First-principles data

Crystal	Symmetry	System	Method	Remark	Result
TaSi2	P6222	Sb migration by the vacancy mechanism, on Si's site, paired with a vacancy of Si, rich limits set by the pure elements or spontaneous vacancies, ignoring other compounds	optB86b-vdW on r2SCAN geometries	the same calculation in r2SCAN missed its lab check; diffusion in real samples may be far faster	activation energy for diffusion including vacancy formation in the tantalum-rich limit 1.76 eV; activation energy for diffusion including vacancy formation in the silicon-rich limit 2.44 eV
NbAl3	I4/mmm	vacancy-mediated migration of yttrium, Al-substitutional, in a pair with V_Al, rich limits at Δμ_i = 0 or zero vacancy formation energy, whichever is reached first, without other compounds	RPBE on r2SCAN geometries	the same calculation in r2SCAN missed its lab check; diffusion in real samples may be far faster	activation energy for diffusion including vacancy formation in the niobium-rich limit 2.79 eV; activation energy for diffusion including vacancy formation in the aluminum-rich limit 3.35 eV
IrO2	P42/mnm	vacancy-mediated migration of molybdenum, Ir-substitutional, in a pair with V_Ir, rich limits at Δμ_i = 0 or zero vacancy formation energy, whichever is reached first, without other compounds	PBEsol on r2SCAN geometries	the same calculation in r2SCAN missed its lab check; a lower path may be missing; diffusion in real samples may be far faster	activation energy for diffusion including vacancy formation in the iridium-rich limit 6.79 eV; activation energy for diffusion including vacancy formation in the oxygen-rich limit 4.14 eV
V2N	P-31m	Au migration by the vacancy mechanism, on V's site, paired with a vacancy of V, rich limits set by the pure elements or spontaneous vacancies, ignoring other compounds	optB86b-vdW on r2SCAN geometries	the same calculation in r2SCAN missed its lab check; diffusion in real samples may be far faster	activation energy for diffusion including vacancy formation in the vanadium-rich limit 4.99 eV; activation energy for diffusion including vacancy formation in the nitrogen-rich limit 3.34 eV
Mo2C	Pbcn	vacancy-mediated migration of osmium, Mo-site substitution plus Mo vacancy, a < c < b cell convention, element-rich limits at the elemental phases or spontaneous vacancy onset, ignoring other compounds	optB86b-vdW on r2SCAN geometries	the same calculation in r2SCAN missed its lab check; diffusion in real samples may be far faster	activation energy for diffusion including vacancy formation in the molybdenum-rich limit 5.19 eV; activation energy for diffusion including vacancy formation in the carbon-rich limit 4.91 eV
Ti2AlN	P63/mmc	vacancy-mediated migration of potassium, substituting for Al, as a complex with a vacant Al site	PBEsol on r2SCAN geometries	the same calculation in r2SCAN missed its lab check; diffusion in real samples may be far faster	equilibrium-vacancy diffusion activation energy with μ_Al set to bulk Al 3.55 eV
Ti3SiC2	P63/mmc	Mo migration by the vacancy mechanism, on Si's site, paired with a vacancy of Si	r²SCAN	this method missed its lab check; diffusion in real samples may be far faster	equilibrium-vacancy diffusion activation energy with μ_Si set to bulk Si 3.15 eV
Ni2Si	Pnma	Ga migration by the vacancy mechanism, on Ni's site, paired with a vacancy of Ni, axes b < a < c, rich limits set by the pure elements or spontaneous vacancies, ignoring other compounds	PBEsol on r2SCAN geometries	the same calculation in r2SCAN missed its lab check; diffusion in real samples may be far faster	activation energy for diffusion including vacancy formation in the nickel-rich limit 2.34 eV; activation energy for diffusion including vacancy formation in the silicon-rich limit 1.40 eV
OsAl	Pm-3m	vacancy-mediated migration of titanium, Ti_Os + V_Os start, lowest-energy pair with Ti on the Al site, rich limits from the elemental phases or spontaneous vacancy formation, competing phases ignored	optB86b-vdW on r2SCAN geometries	the same calculation in r2SCAN missed its lab check; an upper bound; diffusion in real samples may be far faster	activation energy for diffusion including vacancy formation in the osmium-rich limit 3.95 eV; activation energy for diffusion including vacancy formation in the aluminum-rich limit 3.22 eV
Ru2Al3	I4/mmm	vacancy-mediated migration of silver, Ru-substitutional, in a pair with V_Ru, rich limits at Δμ_i = 0 or zero vacancy formation energy, whichever is reached first, without other compounds	r²SCAN	this method missed its lab check; an upper bound; diffusion in real samples may be far faster	activation energy for diffusion including vacancy formation in the ruthenium-rich limit 5.76 eV; activation energy for diffusion including vacancy formation in the aluminum-rich limit 3.85 eV
NbSi2	P6222	Os migration by the vacancy mechanism, on Nb's site, paired with a vacancy of Nb, rich limits set by the pure elements or spontaneous vacancies, ignoring other compounds	PBEsol on r2SCAN geometries	the same calculation in r2SCAN missed its lab check; an upper bound; diffusion in real samples may be far faster	activation energy for diffusion including vacancy formation in the niobium-rich limit 8.67 eV; activation energy for diffusion including vacancy formation in the silicon-rich limit 6.69 eV
IrSi	Pnma	vacancy-mediated migration of palladium, at a Si lattice site with a paired Si vacancy, cell axes ordered b < a < c, rich limits bounded by the pure elements or by spontaneously forming vacancies, no competing compounds included	optB86b-vdW on r2SCAN geometries	the same calculation in r2SCAN missed its lab check; an upper bound; diffusion in real samples may be far faster	activation energy for diffusion including vacancy formation in the iridium-rich limit 2.51 eV; activation energy for diffusion including vacancy formation in the silicon-rich limit 3.81 eV
ZrSi2	Cmcm	Mn migration by the vacancy mechanism, on Zr's site, paired with a vacancy of Zr, axes c < a < b, rich limits set by the pure elements or spontaneous vacancies, ignoring other compounds	optB86b-vdW on r2SCAN geometries	the same calculation in r2SCAN missed its lab check; diffusion in real samples may be far faster	activation energy for diffusion including vacancy formation in the zirconium-rich limit 7.12 eV; activation energy for diffusion including vacancy formation in the silicon-rich limit 5.11 eV
VN	P-6m2	vacancy-mediated migration of tin, at a V lattice site with a paired V vacancy, rich limits bounded by the pure elements or by spontaneously forming vacancies, no competing compounds included	r²SCAN	this method missed its lab check; a structure wasn't relaxed in its final electronic state; diffusion in real samples may be far faster	activation energy for diffusion including vacancy formation in the vanadium-rich limit 6.55 eV; activation energy for diffusion including vacancy formation in the nitrogen-rich limit 3.84 eV
PtAl2	Fm-3m	vacancy-mediated migration of silicon, Al-substitutional, in a pair with V_Al, rich limits at Δμ_i = 0 or zero vacancy formation energy, whichever is reached first, without other compounds	r²SCAN	this method missed its lab check; diffusion in real samples may be far faster	activation energy for diffusion including vacancy formation in the platinum-rich limit 2.40 eV; activation energy for diffusion including vacancy formation in the aluminum-rich limit 3.85 eV
W	Pm-3n	vacancy-mediated migration of titanium, substituting for W, as a complex with a vacant W site	RPBE on r2SCAN geometries	the same calculation in r2SCAN missed its lab check on differences between solutes	activation energy for diffusion including vacancy formation, thermal equilibrium vacancies 6.35 eV; activation energy for diffusion with a frozen-in vacancy concentration 2.88 eV
HfC	Fm-3m	Ag migration by the vacancy mechanism, on C's site, paired with a vacancy of C, rich limits set by the pure elements or spontaneous vacancies, ignoring other compounds	RPBE on r2SCAN geometries	the same calculation in r2SCAN missed its lab check; diffusion in real samples may be far faster	activation energy for diffusion including vacancy formation in the hafnium-rich limit 3.41 eV; activation energy for diffusion including vacancy formation in the carbon-rich limit 4.53 eV
HfN	Fm-3m	vacancy-mediated migration of tin, N-substitutional, in a pair with V_N, rich limits at Δμ_i = 0 or zero vacancy formation energy, whichever is reached first, without other compounds	optB86b-vdW on r2SCAN geometries	the same calculation in r2SCAN missed its lab check; diffusion in real samples may be far faster	activation energy for diffusion including vacancy formation in the hafnium-rich limit 2.83 eV; activation energy for diffusion including vacancy formation in the nitrogen-rich limit 4.49 eV
ZrB2	P6/mmm	vacancy-mediated migration of beryllium, Zr-substitutional, in a pair with V_Zr, rich limits at Δμ_i = 0 or zero vacancy formation energy, whichever is reached first, without other compounds	r²SCAN	this method missed its lab check; may not be converged with the cell's size; an upper bound; diffusion in real samples may be far faster	activation energy for diffusion including vacancy formation in the zirconium-rich limit 9.51 eV; activation energy for diffusion including vacancy formation in the boron-rich limit 6.31 eV
Mo3Si	Pm-3n	vacancy-mediated migration of aluminum, Mo-substitutional, in a pair with V_Mo, rich limits at Δμ_i = 0 or zero vacancy formation energy, whichever is reached first, without other compounds	PBEsol on r2SCAN geometries	the same calculation in r2SCAN missed its lab check; an upper bound; diffusion in real samples may be far faster	activation energy for diffusion including vacancy formation in the molybdenum-rich limit 4.44 eV; activation energy for diffusion including vacancy formation in the silicon-rich limit 3.95 eV
Hf	P63/mmc	Ga migration by the vacancy mechanism, on Hf's site, paired with a vacancy of Hf	optB86b-vdW on r2SCAN geometries	the same calculation in r2SCAN missed its lab check on differences between solutes	activation energy for diffusion including vacancy formation, thermal equilibrium vacancies 3.09 eV; activation energy for diffusion with a frozen-in vacancy concentration 0.76 eV
MoC	P-6m2	vacancy-mediated migration of tin, Mo-substitutional, in a pair with V_Mo, rich limits at Δμ_i = 0 or zero vacancy formation energy, whichever is reached first, without other compounds	RPBE on r2SCAN geometries	the same calculation in r2SCAN missed its lab check; diffusion in real samples may be far faster	activation energy for diffusion including vacancy formation in the molybdenum-rich limit 8.14 eV; activation energy for diffusion including vacancy formation in the carbon-rich limit 7.78 eV
TiTaN2	I41/amd	vacancy-mediated migration of gold, ordered alloy, substitutional on the N site, paired with a N vacancy	r²SCAN	this method missed its lab check; diffusion in real samples may be far faster	Q with thermal equilibrium vacancies (relative to N2) 4.41 eV
RuAl	Pm-3m	vacancy-mediated migration of calcium, Al-substitutional, in a pair with V_Al, rich limits at Δμ_i = 0 or zero vacancy formation energy, whichever is reached first, without other compounds	r²SCAN	this method missed its lab check; an upper bound; the vacancy wasn't relaxed in its final electronic state; diffusion in real samples may be far faster	activation energy for diffusion including vacancy formation in the ruthenium-rich limit 5.44 eV; activation energy for diffusion including vacancy formation in the aluminum-rich limit 6.86 eV
Nb2N	P-31m	vacancy-mediated migration of lanthanum, Nb-substitutional, in a pair with V_Nb, rich limits at Δμ_i = 0 or zero vacancy formation energy, whichever is reached first, without other compounds	RPBE on r2SCAN geometries	the same calculation in r2SCAN missed its lab check; diffusion in real samples may be far faster	activation energy for diffusion including vacancy formation in the niobium-rich limit 5.34 eV; activation energy for diffusion including vacancy formation in the nitrogen-rich limit 4.13 eV
RuTi	Pm-3m	vacancy-mediated migration of tin, Ti-substitutional, in a pair with V_Ti, rich limits at Δμ_i = 0 or zero vacancy formation energy, whichever is reached first, without other compounds	RPBE on r2SCAN geometries	the same calculation in r2SCAN missed its lab check; an upper bound; diffusion in real samples may be far faster	activation energy for diffusion including vacancy formation in the ruthenium-rich limit 4.29 eV; activation energy for diffusion including vacancy formation in the titanium-rich limit 5.78 eV
Cu	Fm-3m	Bi migration by the vacancy mechanism, on Cu's site, paired with a vacancy of Cu	r²SCAN	this method missed its lab check on differences between solutes	activation energy for diffusion including vacancy formation, thermal equilibrium vacancies 1.45 eV; activation energy for diffusion with a frozen-in vacancy concentration 0.29 eV
Al	Fm-3m	vacancy-mediated migration of copper, substituting for Al, as a complex with a vacant Al site	PBEsol on r2SCAN geometries	the same calculation in r2SCAN missed its lab check on differences between solutes	activation energy for diffusion including vacancy formation, thermal equilibrium vacancies 1.31 eV; activation energy for diffusion with a frozen-in vacancy concentration 0.62 eV
TaN	P-6m2	vacancy-mediated migration of sodium, Ta-substitutional, in a pair with V_Ta, rich limits at Δμ_i = 0 or zero vacancy formation energy, whichever is reached first, without other compounds	PBEsol on r2SCAN geometries	the same calculation in r2SCAN missed its lab check; a structure wasn't relaxed in its final electronic state; diffusion in real samples may be far faster	activation energy for diffusion including vacancy formation in the tantalum-rich limit 5.88 eV; activation energy for diffusion including vacancy formation in the nitrogen-rich limit 3.22 eV
MoP	P-6m2	vacancy-mediated migration of potassium, Mo-substitutional, in a pair with V_Mo, rich limits at Δμ_i = 0 or zero vacancy formation energy, whichever is reached first, without other compounds	r²SCAN	this method missed its lab check; a structure wasn't relaxed in its final electronic state; an upper bound; diffusion in real samples may be far faster	activation energy for diffusion including vacancy formation in the molybdenum-rich limit 5.86 eV; activation energy for diffusion including vacancy formation in the phosphorus-rich limit 4.44 eV
NbC	Fm-3m	vacancy-mediated migration of tin, Nb-substitutional, in a pair with V_Nb, rich limits at Δμ_i = 0 or zero vacancy formation energy, whichever is reached first, without other compounds	optB86b-vdW on r2SCAN geometries	the same calculation in r2SCAN missed its lab check; an upper bound; diffusion in real samples may be far faster	activation energy for diffusion including vacancy formation in the niobium-rich limit 8.35 eV; activation energy for diffusion including vacancy formation in the carbon-rich limit 8.22 eV
Ta2AlC	P63/mmc	vacancy-mediated migration of silver, substituting for Al, as a complex with a vacant Al site	optB86b-vdW on r2SCAN geometries	the same calculation in r2SCAN missed its lab check; diffusion in real samples may be far faster	equilibrium-vacancy diffusion activation energy with μ_Al set to bulk Al 3.68 eV